Simulation summary

| Crystal | Theory | Remark | Energy of the segregated solute minus that at its most stable site in bulk Al [eV] |
|---|---|---|---|
| silicon impurity diffusion along the Σ7 [-111](321) STGB of FCC aluminum | r²SCAN | this method missed its lab check | -0.37 |